When nitrogen on the oxygen site with added hydrogen near the interface of a-HfO2 on a-InGaZn4O7 (d_int = 2.7 Å (in a-InGaZn4O7, from interface #1)) is calculated with DFT-r2SCAN (remark: one site in one model; includes a wider rearrangement of the stack; an unsure charge correction; its depth differs with its charge; the passivant doesn't stay bonded at the defect; not checked against measurements), the Eb(H) referenced to H interstitial 5.8 Å inside a-InGaZn4O7, bound > 0, EF = EV of a-InGaZn4O7 is 0.19 eV and the H binding energy relative to interstitial H 5.8 Å into a-InGaZn4O7, positive if bound, EF at midgap of a-InGaZn4O7 is 0.46 eV.